Relaxed structures from a DFT study of these cases:
- bis(acetylacetonato)dicarbonylruthenium adsorbed on a full inhibitor layer of aniline (bound by aniline → C6H6N* + ½ H2; 4.5 per nm²) on bare TiN(100)
- the reaction Ru(acac)2(CO)2 → C12H13O6Ru* + H* (by C-H scission, with the H going to the surface's N; Ru(acac)2(CO)2 = bis(acetylacetonato)dicarbonylruthenium) at a full inhibitor layer of aniline (bound by aniline → C6H6N* + ½ H2; 4.5 per nm²) on bare TiN(100)
- the reaction [C6H6N]* + Ru(acac)2(CO)2 → [C6H6N]Ru(acac)2(CO)* + CO (Ru(acac)2(CO)2 = bis(acetylacetonato)dicarbonylruthenium) at a full inhibitor layer of aniline (bound by aniline → C6H6N* + ½ H2; 4.5 per nm²) on bare TiN(100)
- bis(acetylacetonato)dicarbonylruthenium adsorbed on a full inhibitor layer of aniline (bound by aniline → C6H6N* + ½ H2; 4.5 per nm²), less one molecule per cell, on bare TiN(100)
- the reaction Ru(acac)2(CO)2 → C12H13O6Ru* + H* (by C-H scission, with the H going to the surface's N; Ru(acac)2(CO)2 = bis(acetylacetonato)dicarbonylruthenium) at a full inhibitor layer of aniline (bound by aniline → C6H6N* + ½ H2; 4.5 per nm²), less one molecule per cell, on bare TiN(100)
- the reaction [C6H6N]* + Ru(acac)2(CO)2 → [C6H6N]Ru(acac)2(CO)* + CO (Ru(acac)2(CO)2 = bis(acetylacetonato)dicarbonylruthenium) at a full inhibitor layer of aniline (bound by aniline → C6H6N* + ½ H2; 4.5 per nm²), less one molecule per cell, on bare TiN(100)

They can include metastable forms and reference structures, such as a clean host or a free molecule. Learned potentials proposed many of the starting structures, and made any amorphous part.

A slab (C54H56N87O6RuTi80), relaxed in r2SCAN+rVV10 with the first 80 atoms held:
284
Lattice="13.3585 0 0 0 13.3585 0 0 0 32.5" pbc="T T F"
N 0 0 6
N 6.679 0 6
Ti 4.676 0.668 6
Ti 11.355 0.668 6
N 2.672 1.336 6
N 9.351 1.336 6
Ti 0.668 2.004 6
Ti 7.347 2.004 6
N 5.343 2.672 6
N 12.023 2.672 6
Ti 3.34 3.34 6
Ti 10.019 3.34 6
N 1.336 4.008 6
N 8.015 4.008 6
Ti 6.011 4.676 6
Ti 12.691 4.676 6
N 4.008 5.343 6
N 10.687 5.343 6
Ti 2.004 6.011 6
Ti 8.683 6.011 6
N 0 6.679 6
N 6.679 6.679 6
Ti 4.676 7.347 6
Ti 11.355 7.347 6
N 2.672 8.015 6
N 9.351 8.015 6
Ti 0.668 8.683 6
Ti 7.347 8.683 6
N 5.343 9.351 6
N 12.023 9.351 6
Ti 3.34 10.019 6
Ti 10.019 10.019 6
N 1.336 10.687 6
N 8.015 10.687 6
Ti 6.011 11.355 6
Ti 12.691 11.355 6
N 4.008 12.023 6
N 10.687 12.023 6
Ti 2.004 12.691 6
Ti 8.683 12.691 6
Ti 0 0 8.112
Ti 6.679 0 8.112
N 4.676 0.668 8.112
N 11.355 0.668 8.112
Ti 2.672 1.336 8.112
Ti 9.351 1.336 8.112
N 0.668 2.004 8.112
N 7.347 2.004 8.112
Ti 5.343 2.672 8.112
Ti 12.023 2.672 8.112
N 3.34 3.34 8.112
N 10.019 3.34 8.112
Ti 1.336 4.008 8.112
Ti 8.015 4.008 8.112
N 6.011 4.676 8.112
N 12.691 4.676 8.112
Ti 4.008 5.343 8.112
Ti 10.687 5.343 8.112
N 2.004 6.011 8.112
N 8.683 6.011 8.112
Ti 0 6.679 8.112
Ti 6.679 6.679 8.112
N 4.676 7.347 8.112
N 11.355 7.347 8.112
Ti 2.672 8.015 8.112
Ti 9.351 8.015 8.112
N 0.668 8.683 8.112
N 7.347 8.683 8.112
Ti 5.343 9.351 8.112
Ti 12.023 9.351 8.112
N 3.34 10.019 8.112
N 10.019 10.019 8.112
Ti 1.336 10.687 8.112
Ti 8.015 10.687 8.112
N 6.011 11.355 8.112
N 12.691 11.355 8.112
Ti 4.008 12.023 8.112
Ti 10.687 12.023 8.112
N 2.004 12.691 8.112
N 8.683 12.691 8.112
Ti 11.369 0.638 10.218
Ti 4.69 0.655 10.213
N 2.677 1.33 10.246
N 9.356 1.331 10.232
Ti 0.672 2.004 10.247
Ti 7.348 2.005 10.23
N 5.337 2.679 10.239
N 12.018 2.676 10.24
Ti 3.314 3.352 10.228
Ti 9.993 3.359 10.221
Ti 6.056 4.69 10.227
Ti 12.731 4.69 10.226
N 4.007 5.341 10.247
N 10.684 5.35 10.243
Ti 1.962 6 10.221
Ti 8.638 6.002 10.215
Ti 4.698 7.329 10.218
Ti 11.379 7.33 10.21
N 2.679 8.006 10.226
N 9.356 8.013 10.232
Ti 0.676 8.683 10.224
Ti 7.344 8.68 10.221
N 12.018 9.35 10.241
N 5.336 9.357 10.237
Ti 3.312 10.032 10.214
Ti 9.994 10.05 10.21
Ti 6.048 11.37 10.229
Ti 12.722 11.358 10.24
N 4.008 12.022 10.241
N 10.691 12.025 10.246
Ti 1.972 12.679 10.233
Ti 8.658 12.675 10.225
N 6.676 0.007 10.255
N 13.356 0.002 10.294
N 1.338 4.002 10.256
N 8.016 4.005 10.253
N 0 6.688 10.255
N 6.676 6.686 10.255
N 1.338 10.681 10.255
N 8.011 10.678 10.252
Ti 2.682 1.366 12.243
Ti 9.263 1.373 12.203
Ti 5.359 2.665 12.225
Ti 12.064 2.77 12.208
Ti 3.999 5.338 12.237
Ti 10.668 5.368 12.232
Ti 2.664 8.014 12.21
Ti 9.349 8.031 12.211
Ti 5.341 9.344 12.218
Ti 12.05 9.326 12.227
Ti 3.986 12.031 12.236
N 4.644 0.67 12.317
N 7.343 2.02 12.335
N 10.037 3.341 12.332
N 6.009 4.687 12.342
N 2.023 6.012 12.329
N 8.692 6.021 12.32
N 4.645 7.345 12.316
N 11.324 7.348 12.322
N 0.68 8.686 12.319
N 7.34 8.678 12.315
N 3.364 10.001 12.324
N 10.023 9.994 12.345
N 12.699 11.322 12.321
N 5.997 11.36 12.346
N 8.676 12.695 12.301
N 11.325 0.725 12.389
N 0.659 2.001 12.358
N 3.361 3.333 12.363
N 12.682 4.694 12.366
Ti 10.643 11.901 12.363
N 2.009 12.692 12.38
Ti 0.083 13.285 12.422
Ti 1.37 3.994 12.493
Ti 8.05 4.027 12.541
Ti 6.654 6.679 12.507
Ti 13.33 6.66 12.502
Ti 7.992 10.664 12.521
Ti 6.637 13.347 12.498
Ti 1.382 10.642 12.557
H 11.484 0.647 13.399
H 2.852 8.253 14.353
N 6.603 0.291 14.463
H 9.635 1.854 14.539
N 1.355 4.05 14.523
N 8.155 4.088 14.508
N 6.595 6.907 14.485
N 13.315 6.946 14.462
H 9.313 8.335 14.492
N 1.551 10.656 14.531
N 7.99 10.685 14.485
C 10.789 12.22 14.503
O 13.002 13.148 14.536
H 10.213 13.15 14.537
H 2.001 1.438 14.561
H 5.242 4.61 14.572
H 5.24 11.361 14.631
H 7.125 1.128 14.71
H 0.527 7.76 14.677
H 11.823 4.74 14.764
H 1.075 4.992 14.8
H 7.757 4.979 14.8
H 7.102 7.745 14.759
H 7.604 11.581 14.778
H 1.159 11.519 14.907
H 10.204 11.491 15.053
C 12.101 12.417 15.112
C 2.594 8.594 15.351
C 2.091 1.956 15.513
C 9.258 2.16 15.515
C 5.314 5.121 15.526
C 9.109 8.761 15.473
C 1.668 3.314 15.603
C 8.514 3.353 15.608
C 6.011 6.344 15.594
C 12.684 6.531 15.609
C 1.998 9.856 15.55
C 8.439 9.995 15.577
C 5.312 11.911 15.564
C 5.992 13.144 15.585
C 11.918 5.351 15.658
H 3.351 6.78 16.193
C 2.92 7.751 16.404
C 12.243 11.749 16.359
H 2.899 0.246 16.496
H 10.175 0.51 16.538
H 10.016 7.099 16.46
H 11.524 10.946 16.487
C 2.539 1.264 16.609
C 9.597 1.421 16.642
H 4.345 3.543 16.587
C 9.528 8.057 16.588
C 4.831 4.507 16.671
H 4.441 10.333 16.709
C 4.881 11.321 16.741
C 6.106 0.455 16.821
C 12.843 7.264 16.803
H 0.057 8.185 16.778
H 6.6 1.421 16.851
C 8.156 3.779 16.907
C 1.615 3.884 16.907
H 10.825 3.981 16.879
C 11.375 4.912 16.856
C 6.149 6.947 16.863
H 6.667 7.897 16.941
C 1.875 10.266 16.896
C 8.262 10.513 16.88
H 7.618 4.712 17.02
H 1.252 4.902 17.014
H 7.771 11.474 16.997
H 1.567 11.282 17.096
C 12.86 12.117 17.543
C 2.693 8.146 17.716
O 0.26 13.15 17.654
C 9.205 1.846 17.905
C 2.534 1.855 17.896
C 4.991 5.105 17.917
C 9.32 8.574 17.862
C 2.189 9.423 17.945
C 8.491 3.036 18.024
C 2.068 3.193 18
C 11.553 5.639 18.029
C 5.648 6.332 17.997
C 12.292 6.817 17.99
C 8.694 9.812 17.993
C 5.047 11.97 17.959
C 5.641 13.229 17.986
H 12.223 10.276 18.445
H 2.926 7.476 18.534
H 3.211 1.455 18.646
H 9.647 8.018 18.732
C 12.552 11.269 18.748
H 9.467 1.265 18.781
H 4.615 4.618 18.809
H 5.765 0.396 18.928
H 12.439 7.401 18.893
H 4.724 11.492 18.87
O 12.069 2.862 18.994
H 8.194 3.398 19.002
H 2.078 3.679 18.968
H 11.128 5.282 18.958
H 5.778 6.819 18.958
H 2.041 9.782 18.957
H 8.533 10.239 18.977
C 12.929 2.109 19.052
Ru 0.862 0.815 19.333
H 11.746 11.722 19.332
H 0.074 11.186 19.386
O 2.209 12.607 19.723
H 3.525 10.564 20.272
C 13.123 0.139 20.644
O 1.801 2.003 20.742
C 2.961 12.582 20.746
C 3.542 11.245 21.118
C 2.737 1.603 21.509
H 4.556 11.338 21.504
O 12.469 13.168 21.531
C 3.269 0.314 21.576
H 3.762 3.44 21.805
H 2.926 10.815 21.914
H 3.998 0.133 22.354
C 3.278 2.673 22.414
H 2.454 3.155 22.941
H 3.998 2.283 23.129

A slab (C54H56N87O6RuTi80), relaxed in r2SCAN+rVV10 with the first 80 atoms held:
284
Lattice="13.3585 0 0 0 13.3585 0 0 0 32.5" pbc="T T F"
N 0 0 6
N 6.679 0 6
Ti 4.676 0.668 6
Ti 11.355 0.668 6
N 2.672 1.336 6
N 9.351 1.336 6
Ti 0.668 2.004 6
Ti 7.347 2.004 6
N 5.343 2.672 6
N 12.023 2.672 6
Ti 3.34 3.34 6
Ti 10.019 3.34 6
N 1.336 4.008 6
N 8.015 4.008 6
Ti 6.011 4.676 6
Ti 12.691 4.676 6
N 4.008 5.343 6
N 10.687 5.343 6
Ti 2.004 6.011 6
Ti 8.683 6.011 6
N 0 6.679 6
N 6.679 6.679 6
Ti 4.676 7.347 6
Ti 11.355 7.347 6
N 2.672 8.015 6
N 9.351 8.015 6
Ti 0.668 8.683 6
Ti 7.347 8.683 6
N 5.343 9.351 6
N 12.023 9.351 6
Ti 3.34 10.019 6
Ti 10.019 10.019 6
N 1.336 10.687 6
N 8.015 10.687 6
Ti 6.011 11.355 6
Ti 12.691 11.355 6
N 4.008 12.023 6
N 10.687 12.023 6
Ti 2.004 12.691 6
Ti 8.683 12.691 6
Ti 0 0 8.112
Ti 6.679 0 8.112
N 4.676 0.668 8.112
N 11.355 0.668 8.112
Ti 2.672 1.336 8.112
Ti 9.351 1.336 8.112
N 0.668 2.004 8.112
N 7.347 2.004 8.112
Ti 5.343 2.672 8.112
Ti 12.023 2.672 8.112
N 3.34 3.34 8.112
N 10.019 3.34 8.112
Ti 1.336 4.008 8.112
Ti 8.015 4.008 8.112
N 6.011 4.676 8.112
N 12.691 4.676 8.112
Ti 4.008 5.343 8.112
Ti 10.687 5.343 8.112
N 2.004 6.011 8.112
N 8.683 6.011 8.112
Ti 0 6.679 8.112
Ti 6.679 6.679 8.112
N 4.676 7.347 8.112
N 11.355 7.347 8.112
Ti 2.672 8.015 8.112
Ti 9.351 8.015 8.112
N 0.668 8.683 8.112
N 7.347 8.683 8.112
Ti 5.343 9.351 8.112
Ti 12.023 9.351 8.112
N 3.34 10.019 8.112
N 10.019 10.019 8.112
Ti 1.336 10.687 8.112
Ti 8.015 10.687 8.112
N 6.011 11.355 8.112
N 12.691 11.355 8.112
Ti 4.008 12.023 8.112
Ti 10.687 12.023 8.112
N 2.004 12.691 8.112
N 8.683 12.691 8.112
N 0 -0.001 10.235
Ti 4.701 0.674 10.242
Ti 11.369 0.661 10.225
N 9.349 1.332 10.237
Ti 0.673 2.016 10.223
N 5.339 2.685 10.248
N 12.019 2.672 10.246
Ti 10.001 3.349 10.224
Ti 12.718 4.668 10.235
N 10.684 5.34 10.235
Ti 1.964 6.004 10.238
Ti 8.634 6 10.221
N 0 6.675 10.249
Ti 4.701 7.313 10.22
Ti 11.391 7.323 10.208
N 2.68 8.006 10.235
N 9.359 8.006 10.238
Ti 0.671 8.678 10.212
Ti 7.348 8.685 10.22
N 12.014 9.35 10.23
N 5.336 9.357 10.239
Ti 3.306 10.031 10.221
Ti 9.984 10.036 10.218
Ti 12.734 11.343 10.224
Ti 6.057 11.372 10.23
N 4.013 12.026 10.246
N 10.687 12.021 10.239
Ti 1.982 12.68 10.228
Ti 8.642 12.685 10.217
N 6.676 0.011 10.265
N 2.68 1.337 10.258
Ti 7.336 2.013 10.253
Ti 3.338 3.365 10.266
N 1.343 4.006 10.263
N 8.014 4.002 10.264
Ti 6.035 4.685 10.261
N 4.004 5.345 10.271
N 6.676 6.683 10.27
N 1.339 10.68 10.251
N 8.016 10.685 10.252
Ti 9.353 1.345 12.22
Ti 10.697 5.325 12.218
Ti 2.655 8.016 12.217
Ti 9.363 8.012 12.22
Ti 5.341 9.349 12.21
Ti 12.035 9.35 12.212
Ti 3.987 12.032 12.237
Ti 10.684 12.021 12.227
N 4.649 0.656 12.332
N 11.337 0.65 12.318
Ti 2.65 1.349 12.269
N 0.664 1.984 12.272
Ti 12.043 2.636 12.278
Ti 5.342 2.687 12.284
N 10.04 3.324 12.337
N 12.676 4.661 12.347
Ti 3.993 5.369 12.346
N 1.974 6.029 12.35
N 8.7 6.022 12.311
N 11.352 7.348 12.291
N 4.657 7.371 12.309
N 0.668 8.673 12.271
N 7.357 8.693 12.27
N 10.03 10.004 12.338
N 2.011 12.681 12.328
N 8.706 12.696 12.323
Ti 13.355 13.321 12.283
N 7.358 2.012 12.351
N 3.339 3.343 12.388
Ti 1.355 4.026 12.401
N 6.015 4.716 12.374
N 3.35 10.01 12.362
N 6.012 11.346 12.352
N 12.678 11.339 12.354
Ti 8.06 4.023 12.54
Ti 13.311 6.679 12.528
Ti 1.357 10.643 12.506
Ti 8.06 10.675 12.524
Ti 6.656 13.339 12.521
Ti 6.657 6.683 12.562
H 10.506 6.174 14.411
H 7.229 8.076 14.375
N 6.594 0.134 14.497
H 9.055 1.636 14.498
N 8.231 4.18 14.516
O 3.73 5.744 14.526
N 13.145 6.868 14.484
N 6.766 7.173 14.494
N 1.238 10.532 14.48
N 8.066 10.672 14.503
H 10.767 10.732 14.502
H 4.912 11.383 14.534
H 2.88 8.382 14.644
O 5.495 2.999 14.668
N 1.183 3.925 14.732
H 0.547 11.221 14.747
H 7.211 0.882 14.805
H 0.419 4.605 14.803
H 7.941 5.113 14.804
H 7.101 10.78 14.815
C 13.121 0.032 14.926
C 0.677 2.666 14.917
H 0.69 7.063 14.916
H 11.163 0.872 15.01
C 12.216 1.094 14.967
C 1.585 1.593 15.04
C 4.794 2.148 14.964
C 12.647 2.41 14.96
H 12.709 12.395 14.995
C 1.137 0.294 15.054
H 11.946 3.235 15.078
H 2.634 1.816 15.189
C 10.8 6.869 15.192
H 1.85 12.842 15.158
C 12.148 7.228 15.368
C 10.3 10.996 15.447
C 9.032 2.099 15.484
C 3.096 5.419 15.474
C 5.119 11.834 15.503
C 8.611 3.437 15.598
C 2.532 8.788 15.593
C 1.708 9.928 15.615
C 8.898 10.935 15.565
C 5.981 12.943 15.591
C 6.405 7.106 15.828
H 5.796 5.038 15.875
H 8.794 6.98 15.911
C 9.817 7.279 16.084
H 6.972 9.143 16.165
C 5.931 5.944 16.45
H 9.659 0.294 16.452
C 12.459 7.944 16.54
H 4.017 10.341 16.545
H 12.169 11.192 16.46
C 9.381 1.333 16.586
Ru 2.163 4.447 16.639
C 6.585 8.248 16.633
C 4.615 11.229 16.645
C 11.094 11.246 16.557
H 3.647 7.356 16.738
O 0.306 5.256 16.849
H 0.139 8.162 16.75
C 2.978 8.204 16.771
C 6.231 0.098 16.882
C 8.585 3.969 16.909
C 1.377 10.455 16.884
C 8.36 11.14 16.855
H 0.792 11.368 16.933
H 6.895 0.948 16.979
O 3.881 3.347 17.027
H 8.275 4.997 17.048
H 7.29 11.073 16.99
H 11.192 5.427 17.231
C 10.141 8.021 17.21
C 11.48 8.32 17.441
O 1.071 2.962 17.65
C 5.649 5.947 17.808
C 10.545 11.491 17.808
H 0.09 0.522 17.95
C 9.337 1.876 17.863
H 9.366 8.337 17.897
C 9.162 11.427 17.944
C 4.917 11.715 17.909
C 8.934 3.204 18.006
C 13.183 5.382 18.024
C 6.323 8.237 17.989
C 2.603 8.717 18.009
C 5.726 12.84 18.011
C 3.956 2.604 18.065
H 6.107 2.763 18.066
C 11.717 5.132 18.135
C 1.803 9.854 18.053
H 11.603 4.047 18.237
H 5.243 5.053 18.247
C 1.562 1.999 18.317
H 11.773 8.86 18.335
O 2.762 5.119 18.485
C 2.916 1.848 18.619
C 5.848 7.077 18.592
H 6.484 9.141 18.567
H 9.599 1.271 18.722
H 11.184 11.689 18.66
C 0.557 1 18.816
C 5.283 2.611 18.761
H 4.532 11.216 18.789
H 2.961 8.249 18.916
H 8.695 11.597 18.909
H 8.893 3.655 18.992
H 11.271 5.613 19.004
H 1.523 10.289 19.006
H 6.002 13.217 18.988
C 0.551 5.647 19.194
H 3.19 1.097 19.348
H 1.007 0.237 19.45
H 13.12 1.517 19.357
H 5.441 1.719 19.358
H 5.271 3.463 19.449
C 1.93 5.546 19.352
H 5.636 7.051 19.654
H 13.331 5.881 20.078
H 3.402 6.548 20.523
C 2.552 5.881 20.679
H 2.944 4.965 21.128
H 1.844 6.342 21.365

A slab (C53H56N87O5RuTi80), relaxed in r2SCAN+rVV10 with the first 80 atoms held:
282
Lattice="13.3585 0 0 0 13.3585 0 0 0 32.5" pbc="T T F"
N 0 0 6
N 6.679 0 6
Ti 4.676 0.668 6
Ti 11.355 0.668 6
N 2.672 1.336 6
N 9.351 1.336 6
Ti 0.668 2.004 6
Ti 7.347 2.004 6
N 5.343 2.672 6
N 12.023 2.672 6
Ti 3.34 3.34 6
Ti 10.019 3.34 6
N 1.336 4.008 6
N 8.015 4.008 6
Ti 6.011 4.676 6
Ti 12.691 4.676 6
N 4.008 5.343 6
N 10.687 5.343 6
Ti 2.004 6.011 6
Ti 8.683 6.011 6
N 0 6.679 6
N 6.679 6.679 6
Ti 4.676 7.347 6
Ti 11.355 7.347 6
N 2.672 8.015 6
N 9.351 8.015 6
Ti 0.668 8.683 6
Ti 7.347 8.683 6
N 5.343 9.351 6
N 12.023 9.351 6
Ti 3.34 10.019 6
Ti 10.019 10.019 6
N 1.336 10.687 6
N 8.015 10.687 6
Ti 6.011 11.355 6
Ti 12.691 11.355 6
N 4.008 12.023 6
N 10.687 12.023 6
Ti 2.004 12.691 6
Ti 8.683 12.691 6
Ti 0 0 8.112
Ti 6.679 0 8.112
N 4.676 0.668 8.112
N 11.355 0.668 8.112
Ti 2.672 1.336 8.112
Ti 9.351 1.336 8.112
N 0.668 2.004 8.112
N 7.347 2.004 8.112
Ti 5.343 2.672 8.112
Ti 12.023 2.672 8.112
N 3.34 3.34 8.112
N 10.019 3.34 8.112
Ti 1.336 4.008 8.112
Ti 8.015 4.008 8.112
N 6.011 4.676 8.112
N 12.691 4.676 8.112
Ti 4.008 5.343 8.112
Ti 10.687 5.343 8.112
N 2.004 6.011 8.112
N 8.683 6.011 8.112
Ti 0 6.679 8.112
Ti 6.679 6.679 8.112
N 4.676 7.347 8.112
N 11.355 7.347 8.112
Ti 2.672 8.015 8.112
Ti 9.351 8.015 8.112
N 0.668 8.683 8.112
N 7.347 8.683 8.112
Ti 5.343 9.351 8.112
Ti 12.023 9.351 8.112
N 3.34 10.019 8.112
N 10.019 10.019 8.112
Ti 1.336 10.687 8.112
Ti 8.015 10.687 8.112
N 6.011 11.355 8.112
N 12.691 11.355 8.112
Ti 4.008 12.023 8.112
Ti 10.687 12.023 8.112
N 2.004 12.691 8.112
N 8.683 12.691 8.112
N 13.356 -0.001 10.235
Ti 4.692 0.663 10.229
Ti 11.367 0.661 10.232
N 9.352 1.332 10.239
Ti 0.673 2.014 10.219
Ti 7.345 2.008 10.243
N 12.019 2.673 10.248
Ti 9.998 3.351 10.227
Ti 6.04 4.692 10.248
Ti 12.721 4.669 10.237
N 10.685 5.34 10.237
Ti 1.966 6.006 10.236
Ti 8.635 5.999 10.223
N 0 6.675 10.249
Ti 4.703 7.313 10.218
Ti 11.39 7.324 10.21
N 2.681 8.007 10.234
N 9.36 8.007 10.239
Ti 0.67 8.676 10.212
Ti 7.348 8.682 10.221
N 12.014 9.35 10.23
N 5.337 9.358 10.238
Ti 3.308 10.033 10.221
Ti 9.984 10.038 10.22
Ti 12.733 11.343 10.225
Ti 6.059 11.375 10.232
N 4.012 12.024 10.243
N 10.687 12.022 10.242
Ti 1.98 12.681 10.229
Ti 8.644 12.687 10.219
N 6.675 0.012 10.265
N 2.677 1.337 10.252
N 5.338 2.683 10.256
Ti 3.329 3.367 10.258
N 1.342 4.006 10.259
N 8.014 4.001 10.263
N 4.006 5.344 10.268
N 6.678 6.683 10.272
N 1.338 10.679 10.251
N 8.016 10.686 10.252
Ti 9.36 1.346 12.228
Ti 10.693 5.325 12.221
Ti 2.657 8.015 12.216
Ti 9.362 8.016 12.22
Ti 5.344 9.349 12.21
Ti 12.037 9.35 12.213
Ti 3.987 12.032 12.234
Ti 10.686 12.022 12.233
N 4.637 0.669 12.324
N 11.34 0.653 12.335
Ti 2.647 1.352 12.27
N 0.663 1.985 12.263
N 7.348 2.014 12.342
Ti 12.047 2.64 12.275
Ti 5.332 2.678 12.253
N 10.037 3.327 12.344
N 12.678 4.661 12.348
Ti 4.006 5.366 12.342
N 1.98 6.029 12.346
N 8.7 6.019 12.313
N 11.353 7.348 12.299
N 4.663 7.373 12.301
N 0.669 8.671 12.273
N 7.358 8.696 12.272
N 10.028 10.005 12.336
N 2.01 12.677 12.321
N 8.703 12.701 12.322
Ti 13.353 13.32 12.284
N 3.348 3.338 12.394
Ti 1.369 4.033 12.393
N 6.011 4.7 12.389
N 3.353 10.01 12.358
N 12.679 11.338 12.359
N 6.012 11.356 12.356
Ti 6.646 0.003 12.524
Ti 8.039 4.01 12.542
Ti 13.314 6.675 12.529
Ti 1.361 10.641 12.507
Ti 8.053 10.689 12.52
Ti 6.662 6.68 12.562
H 10.556 6.103 14.439
H 7.238 8.062 14.354
N 6.514 0.254 14.488
H 8.959 1.56 14.48
N 8.169 4.123 14.521
O 3.797 5.808 14.498
N 13.18 6.84 14.491
N 6.777 7.162 14.494
N 1.27 10.524 14.48
N 8.059 10.714 14.5
H 10.762 10.705 14.467
H 4.895 11.449 14.497
N 1.27 3.943 14.702
H 2.905 8.367 14.653
H 0.591 11.224 14.748
H 7.045 1.064 14.793
H 0.492 4.604 14.795
H 7.875 5.05 14.826
H 7.1 10.843 14.821
C 13.259 0.043 14.941
C 0.8 2.674 14.894
H 0.727 7.045 14.914
C 1.279 0.308 15.025
C 12.346 1.097 15
C 1.73 1.609 14.979
C 12.775 2.41 14.982
H 12.851 12.408 15.042
H 11.294 0.872 15.071
H 2.784 1.85 15.107
H 12.078 3.237 15.112
H 1.989 12.852 15.119
C 10.842 6.811 15.214
C 3.166 5.462 15.44
C 12.186 7.188 15.382
C 10.313 10.985 15.415
C 9.036 2.049 15.45
C 5.102 11.883 15.473
C 8.63 3.391 15.582
C 2.559 8.78 15.6
C 1.738 9.923 15.616
C 8.91 10.958 15.55
C 5.93 13.02 15.575
C 6.443 7.121 15.835
H 5.817 5.053 15.949
H 8.834 6.922 15.927
C 9.856 7.227 16.098
H 7.024 9.163 16.108
H 9.686 0.244 16.395
H 12.198 11.14 16.402
C 9.436 1.288 16.537
C 5.978 5.975 16.494
C 12.493 7.917 16.547
H 4.065 10.328 16.49
C 11.126 11.221 16.514
Ru 2.272 4.444 16.588
C 6.643 8.283 16.608
C 4.639 11.231 16.605
O 4.035 3.366 16.819
H 3.68 7.358 16.753
H 0.171 8.15 16.751
C 3.01 8.206 16.782
C 8.393 11.176 16.845
C 6.202 0.133 16.876
C 8.694 3.937 16.884
O 0.414 5.227 16.87
C 1.41 10.458 16.883
H 0.827 11.372 16.927
H 6.855 0.989 16.982
H 8.392 4.966 17.034
H 7.322 11.135 16.99
C 10.174 7.988 17.214
H 11.315 5.426 17.311
C 11.512 8.298 17.442
O 1.255 2.918 17.61
C 9.481 1.844 17.809
H 6.302 3.006 17.801
C 10.597 11.48 17.771
C 4.18 2.641 17.86
C 5.727 6.018 17.858
H 9.396 8.312 17.894
C 9.214 11.445 17.924
C 4.947 11.691 17.877
H 0.351 0.469 17.99
C 9.107 3.178 17.965
C 6.411 8.309 17.968
C 2.641 8.728 18.016
C 5.731 12.832 17.995
C 13.324 5.353 18.057
C 1.839 9.865 18.055
C 11.857 5.129 18.205
C 1.816 1.975 18.255
H 11.725 4.048 18.322
H 5.322 5.143 18.334
H 11.799 8.853 18.329
O 2.914 5.058 18.434
C 3.187 1.864 18.476
C 5.533 2.697 18.505
H 6.591 9.225 18.52
C 5.947 7.166 18.61
H 11.25 11.666 18.615
H 9.788 1.244 18.656
H 4.591 11.158 18.749
C 0.872 0.953 18.822
H 9.129 3.638 18.947
H 3.002 8.268 18.926
H 8.764 11.625 18.895
H 5.807 1.769 18.992
H 1.562 10.306 19.006
H 6.01 13.186 18.981
H 11.442 5.627 19.08
H 3.521 1.125 19.191
C 0.727 5.594 19.21
H 5.471 3.458 19.291
C 2.109 5.476 19.33
H 1.385 0.197 19.415
H 0.11 1.45 19.426
H 5.761 7.167 19.678
H 0.176 5.825 20.111
H 3.583 6.502 20.474
C 2.772 5.79 20.642
H 3.223 4.878 21.041
H 2.075 6.197 21.372
